the aqueous conversion of [VOF2(OH)(H2O)2] (distorted octahedral, singlet) to [VOF2(OH)] (tetrahedral, singlet) (balanced by liquid water) was studied in PBE0-D3(BJ)/SMD//B3LYP-D4 with no outer waters (remark: not checked against measurements), where its standard Gibbs energy change at 25 °C equals -10.9 kJ/mol.
RuSi (ruthenium silicide) (Pm3̄m) (in tension along [100], other stresses relaxed) was studied in r²SCAN, where its stiffness of the softest long-wavelength acoustic wave (at 7.5% tensile strain) equals 41.6 GPa.
Within optB88-vdW//PBE0-D3(BJ), the gas-phase reaction SiBrI3 → SiI3 + Br (remark: not checked against measurements) is found to have a reaction enthalpy at 298 K of 322.0 kJ/mol.
Within RPBE on rescaled r2SCAN geometries, a free-standing 0.95 nm diameter [100] nanowire of Pt-Al compound PtAl (P2₁3) (24 atoms per repeat, as Al12Pt12) (remark: this method missed its lab check on elements' work functions) is found to have a work function of 4.55 eV.
Within transition-state theory on r2SCAN+rVV10, (cyclopentadienyl)tris(dimethylamido)hafnium adsorbed on a full inhibitor layer of acetylacetone (enol) (bound by Hacac → C5H7O2* + ½ H2; 2.7 per nm²), less one molecule per cell, on clean (110) surface of tungsten (1.48 nm² cell) (remark: not checked against measurements; with estimated vibrations) is found to have a Arrhenius activation energy of molecular desorption (250 °C) of 2.29 eV, a log10 of the prefactor of molecular desorption in s⁻¹ (250 °C) of 24.0, a log10 of the rate constant of molecular desorption in s⁻¹ (150 °C) of -3.3, a log10 of the rate constant of molecular desorption in s⁻¹ (250 °C) of 1.9 and a log10 of the rate constant of molecular desorption in s⁻¹ (350 °C) of 5.4.
Within r2SCAN molecular dynamics, one impact of a neutral 5 eV H atom on pristine ruthenium (0001) surface (incident along the normal, aimed at a point 0.1 Å from the highest Ru atom, on a line that passes 0.10 Å from Ru at the top and 1.48 Å from Ru 2.0 Å below the top, slab at 0 K, depths below the host's highest atom, negative above it) (remark: one trajectory, not a mean; leaves out the loss to the electrons, which may be larger) is found to have a kinetic energy of the projectile (at 0.3 fs) of 5.38 eV, a kinetic energy of the projectile (at 2.2 fs) of 6.65 eV, a kinetic energy of the projectile (at 3.9 fs) of 7.50 eV, a kinetic energy of the projectile (at 5.8 fs) of 0.11 eV, a kinetic energy of the projectile (at 6.7 fs) of 3.39 eV and a kinetic energy of the projectile (at 8.5 fs) of 7.23 eV.
V_Ge in zinc blende Si₀.₅Ge₀.₅ (F4̄3m) (an ordered alloy, charge -1, spin 1/2, about Cs symmetry, nucleus: Si with 3 Ge at 2.42 to 2.46 Å, with the most spin) was studied in HSE06 (remark: a lower, rearranged state exists; the state is in doubt; the ground state is unsure), where its net spin on the atom (in its Voronoi cell) equals 0.270 electrons, its net s spin on the atom (in its PAW sphere) equals 0.043 electrons and its net p spin on the atom (in its PAW sphere) equals 0.083 electrons.
Within r²SCAN, a free-standing 0.75 nm thick (110) film of TiN (titanium nitride) (Fm3̄m) (5 atomic layers) (remark: not checked against measurements) is found to have an excess energy over the bulk crystal (0 K) of 0.475 eV/atom and an excess energy per nominal surface area (0 K) of 3.00 J/m².
A C atom (in C9H17HfN2O3; bonded to 3 H and N; one of 3 alike) of the adsorbed product of the step O-Hf(C5H5)(NMe2)2* + O3 → O-Hf(C5H5)(NMe2)(NMeCH2-OOOH)* (earlier: HfCp(NMe2)3 binds at O-H and loses NMe2 as HNMe2) on OH-terminated m-HfO₂(1̄11) (terminal OH: 2.3 nm⁻², bridging OH: 2.3 nm⁻²) (coverage 0.76 per nm²) was studied in r2SCAN on r2SCAN+rVV10 geometries (remark: the product may have lower forms), where its Bader charge of C (ground state) equals 0.34 e, its Bader charge of C (with the core hole, counting its charge) equals -0.77 e, its adsorbate's gain of Bader electrons with the core hole (which overstates the charge transfer) equals 0.15 and its range of the initial-state C 1s shifts over the like atoms (highest less lowest) equals 0.33 eV.
the gas-phase dissociative electron attachment e⁻ + dmp → (CH3)2NCH2CH2⁻ + CH2 (parent molecule: 3-dimethylaminopropyl radical) was studied in PBE0-D3(BJ)//ωB97X-D3(BJ) (remark: not checked against measurements), where its thermochemical threshold energy at 0 K equals 4.09 eV.
An In atom (bonded to 5 O at 2.01 to 2.15 Å; 4.8 Å into the amorphous InGaZnO4 from the interface) in a stack of amorphous InGaZnO₄ capped with amorphous SiO₂ was studied in r2SCAN ΔSCF on HSE06 geometries (remark: atoms' shifts narrowly missed their lab check; one small model of the interface), where its core-level In 3d binding-energy shift (relative to the mean line inside the amorphous InGaZnO4) equals -0.12 eV.
the Σ3 (111̄)/(1̄1̄5) asymmetric tilt boundary about [11̄0] in CsCl-type NiAl was studied in r2SCAN + Landauer transport (remark: this method missed its lab check on pure metals' clean boundaries), where its specific resistance equals 0.522 fΩ m², its mean electron reflection probability (incident from the (11-1) grain) equals 37.8 %, its mean electron reflection probability (incident from the (-1-15) grain) equals 32.3 % and its Landauer conductance per area equals 0.6721 ×10¹⁵ S/m².
Ga_W in 2H-WS₂ was studied in r2SCAN+rVV10 (remark: this charge state isn't settled), where its distance from the Ga atom to its nearest neighbour, S (charge -1) equals 2.42 Å and its displacement of the Ga atom from the lattice site (charge -1) equals 0.03 Å.
MoCl5 adsorbed on a full inhibitor layer of ethanol (bound by EtOH + OH* → C2H5O* + H2O; 5.6 per nm²) on Cu2O(100) with 5.6 bridging OH per nm² (a model of copper's native oxide) (1.43 nm² cell, gas at 10 Pa) was studied in transition-state theory on r2SCAN+rVV10 (remark: not checked against measurements; the adsorbed precursor is ionized, so this holds only at about one per cell; with estimated vibrations), where its log10 of the equilibrium fractional coverage by the intact molecule, ignoring reactions (400 °C) equals -5.2.
Within ωB97M-V//ωB97X-D3(BJ), the TiF(OH)₂ + F⁺ dissociation channel of isolated TiF₂(OH)₂⁺ (remark: not checked against measurements) is found to have a dissociation energy at 0 K of 11.62 eV.
Within ωB97M-V//ωB97X-D3(BJ), the gas-phase dissociation HfCl2(NH2)⁺ → HfCl(NH2)⁺ + Cl (remark: not checked against measurements) is found to have a dissociation energy at 0 K of 5.04 eV.
bond scission in HCOOH* to give HCO* and OH* on Rh(111) with a pre-existing CO adlayer of density 6.0 nm⁻² (1.01 nm² cell) was studied in RPBE//rev-vdW-DF2 (remark: the barrier may be too high, as the path starts above the reactants' lowest state), where its activation barrier from the adsorbed reactant equals 1.08 eV and its reverse activation barrier from the separately adsorbed products equals 0.47 eV.
Within ωB97X-D3(BJ), the gas-phase oxidative addition Rh(EtCp)(CO) + Si2H6 → Rh(EtCp)(SiH3)2(CO) is found to have a Si-Si distance (broken bond, in the product) of 2.97 Å, a Si-Si Mayer bond order (broken bond, in the product) of 0.12, a Rh-Si distance (shorter new bond in the product) of 2.32 Å, a Rh-Si Mayer bond order (shorter new bond in the product) of 0.86, a Rh-Si distance (longer new bond in the product) of 2.33 Å and a Rh-Si Mayer bond order (longer new bond in the product) of 0.84.
Within HISS, a Si dangling bond (backed by two Si and one O) near the interface of Al2O3 on Si(001) (0.6 Å into the Si from interface 1, the upper (001) face of Si against Al2O3, total charge 0, reaction: Si-H → bare Si + H in a nearby bond) (remark: one path at one site in one model; the same calculation in HSE06 missed its lab check) is found to have a forward barrier of 3.20 eV, a reverse barrier of 0.85 eV and a reaction energy (final less initial state) of 2.35 eV.
Within HSE06, Hᵢ in bixbyite In₂O₃ (Ia3̄) (with the pure elements as reservoirs) (remark: a lower state may be missing; not checked against measurements) is found to have a formation energy with Fermi level in mid gap of -1.36 eV, a most stable charge with Fermi level in mid gap of 1 e and a formation energy with Fermi level at valence band top (charge +1) of -2.66 eV.
Within HSE06 on r2SCAN geometries, an O atom (bonded to 1 In and 2 Ga; 3.78 Å from the defect) at an O vacancy (charge +2; the missing O was bonded to 1 In and 2 Ga; nearest metals Ga at 1.8 Å, Ga at 2.2 Å, In at 2.7 Å, Ga at 3.5 Å and Ga at 3.5 Å) in amorphous ternary oxide containing indium and gallium in a mole ratio of 1 to 2 (remark: such values missed their lab check; a learned potential made the glass; includes a lasting rearrangement of the glass) is found to have a quadrupole coupling C_Q of ¹⁷O of -4.89 MHz.
the reactant complex of the gas-phase abstraction Pt(MeCp)(CH3)3 + H → Pt(MeCp)(CH2)(CH3)2 + H2 (doublet) was studied in ωB97X-D3(BJ), where its C-H distance (bond that the reaction breaks) equals 1.10 Å, its C-H Mayer bond order (bond that the reaction breaks) equals 0.96, its H-H distance (bond that the reaction forms) equals 3.00 Å and its H-H Mayer bond order (bond that the reaction forms) equals 0.00.
Within r²SCAN, Ni_Si in TaSi₂ (tantalum silicide) (P6₂22) (remark: not checked against measurements) is found to have a formation energy relative to that of Ni's most stable site (extreme Ta-rich limit, where a native defect costs no energy) of 0.00 eV, a formation energy relative to that of Ni's most stable site (extreme Si-rich limit, where a native defect costs no energy) of 2.32 eV and a formation energy relative to that of Ni's most stable site (chemical potentials midway between their two extremes) of 0.00 eV.
solid-state Ga₂Br₆ (molecular crystal, space group P21/c, 2 formula units per primitive cell) was studied in rev-vdW-DF2 (remark: this method missed its lab check on differences between like compounds; melting and decomposition are ignored; a very soft mode may overstate the entropy and pressure; this functional's sublimation energies depend on the pseudopotentials), where its log10 of the vapor pressure in Pa (25 °C) equals -0.7, its log10 of the vapor pressure in Pa (50 °C) equals 0.6, its log10 of the vapor pressure in Pa (100 °C) equals 2.6, its log10 of the vapor pressure in Pa (150 °C) equals 4.1 and its sublimation temperature at a vapor pressure of 1 Torr equals 361 K.
Within ωB97X-D3(BJ), gaseous CF2I⁻ (singlet, anion of: difluoroiodomethyl radical) is found to have a Hirshfeld charge on the C atom of -0.05 e, a Hirshfeld charge on each F atom of -0.10 e and a Hirshfeld charge on the I atom of -0.74 e.
Within r2SCAN+rVV10 on r2SCAN geometries, Cu interstitial in a-GeSe (charge 0, mean over cells) (remark: not checked against measurements; a learned potential made the glass; charge or spin leaves the guest in some cells; an electronic state is unsure) is found to have a barrier to migrate 10 Å from its lowest site of 0.89 eV.
Within transition-state theory on r2SCAN+rVV10, the reaction Mo(CO)6 → Mo(CO)5* + CO at a full inhibitor layer of butylamine (bound by BuNH2 → C4H11N*; 1.7 per nm²) on amorphous Si₃N₄ film surface with NH₂ and NH site densities of 4.3 and 4.3 nm⁻², respectively (1.16 nm² cell, gas at 10 Pa) (remark: not checked against measurements; its edge-sharing tetrahedra may be unusually reactive; one patch of a glass that a learned potential made; the reference layer relaxed to a lower form; the slab has a lower form; with estimated vibrations) is found to have a Arrhenius activation energy of the reaction from the adsorbed state (250 °C) of 1.04 eV, a log10 of the prefactor of the reaction from the adsorbed state in s⁻¹ (250 °C) of 12.5, a log10 of the rate constant of the reaction from the adsorbed state in s⁻¹ (250 °C) of 2.5, a log10 of the reverse rate constant in s⁻¹ (250 °C) of 5.3, a Arrhenius activation energy of desorption of the gaseous product (250 °C) of 0.16 eV and a log10 of the prefactor of desorption of the gaseous product in s⁻¹ (250 °C) of 14.4.
Within harmonic transition-state theory on rev-vdW-DF2, the decomposition CH₂NH₂* → CHNH₂* + H* over Ni-terminated δ-Ni₂Si(100), indexed with b < a < c (remark: this method missed its lab check on barriers) is found to have a log10 of the forward rate constant in s⁻¹ (200 °C) of 6.1, a log10 of the forward rate constant in s⁻¹ (300 °C) of 7.3, a log10 of the forward rate constant in s⁻¹ (400 °C) of 8.2 and a log10 of the backward rate constant in s⁻¹ (300 °C, per site at unit coverages) of 9.4.
Within HSE06, V_O defect in the interface region of a-Hf₀.₅Zr₀.₅O₂ on a-SiO₂ (2.7 Å into the amorphous Hf0.5Zr0.5O2 from interface 1, at a site bonded to 2 Hf + 1 Zr) (remark: one site in one model; a metastable level; the glass itself may hold the carrier; includes a wider rearrangement of the stack; not converged with the cell's size; a lower structure may be missing; this method missed its lab check; includes rebonding) is found to have a vertical level above valence band of amorphous Hf0.5Zr0.5O2 (charge +1 to +2) of 2.97 eV, a relaxation energy after the vertical transition (charge +1 to +2) of 1.76 eV and a mass-weighted displacement ΔQ between the charge states (+2/+1) of 7.1 amu^½ Å.
Within transition-state theory on optB88-vdW//r2SCAN+rVV10 (no better than guessing on published processes), the initial uptake of pentakis(dimethylamido)tantalum after the inhibitor (dimethylamino)trimethylsilane (100 Pa; a full layer wherever it stays) on adsorbate-free W(110) against model SiOCH (methylated a-SiO₂, 2.8 Si-bound CH₃ and 1.4 OH per square nanometre) (precursor at 10 Pa) (remark: r2SCAN+rVV10 missed its lab check on sticking probabilities; first steps on ideal surfaces, not a film's selectivity; one patch of a glass that a learned potential made; the slab may have a lower form; this approach missed its lab check on selectivity; uptake on W(110) is rough) is found to have a log10 of the uptake rate on W(110) over that on SiOCH (150 °C) of -29.7, a log10 of the uptake rate on W(110) over that on SiOCH (250 °C) of -24.9 and a log10 of the uptake rate on W(110) over that on SiOCH (350 °C) of -21.6.
An In atom (bonded to 4 O and 1 H; to 5 O without the defect; 2.09 Å from the defect) at an O vacancy holding two H (charge 0; as two H on metals; the missing O was bonded to 2 In and 2 Ga; nearest metals Ga at 1.7 Å, Ga at 2.2 Å, In at 2.4 Å, In at 2.4 Å and Zn at 3.6 Å) in In-Ga-Zn oxide (amorphous, 4:2:3 metal atomic ratio) was studied in HSE06 on r2SCAN geometries (remark: such values missed their lab check, which had only other elements; a learned potential made the glass), where its quadrupole coupling C_Q of ¹¹⁵In equals -76 MHz.
a regular O atom near the interface of HfO2/SiO2 on Si(001) (1.3 Å into the amorphous SiO2 from interface 1, the upper (001) face of Si against SiO2, total charge +1, reaction: H in a bond of the channel → H on the interface's O) was studied in HSE06 (remark: one path at one site in one model; not checked against measurements), where its reverse barrier equals 1.47 eV.